{"compound": "hexagonal Gd2O3", "space_group": "P-3m1", "system": "-3.6% biaxial strain in the (10-10) plane", "method": "r2SCAN", "lowest optical phonon at the zone centre (negative if imaginary) [cm⁻¹]": 110.1}